With r2SCAN+rVV10, we obtain for ZrCl4 adsorbed on single-layer WSe2 without a substrate (associative (non-dissociative) adsorption at 0.66 nm⁻²) (remark: not checked against measurements) an adsorption energy (negative if bound) of -0.46 eV.